According to r2SCAN meta-GGA, MgAl₂SiN₄ in I4̄2m has a bulk modulus of 202 GPa.

According to r2SCAN+rVV10, ordered SrBr₁.₆Cl₀.₄ in P4/n has an energy above hull of 0.0 meV/atom, a cohesive energy of 4.15 eV/atom and a density of 4.20 g/cm³.

According to r2SCAN meta-GGA, Mg4Pt2GeSi in P-6m2 has a mean Bader basin volume (Mg) of 6.2 Å³, a mean Bader basin volume (Pt) of 35.6 Å³, a mean Bader basin volume (Ge) of 21.4 Å³ and a mean Bader basin volume (Si) of 20.4 Å³.

According to r2SCAN+U+rVV10, K2Tl2MnCl6 in C2/m has a calculated band gap of 3.73 eV.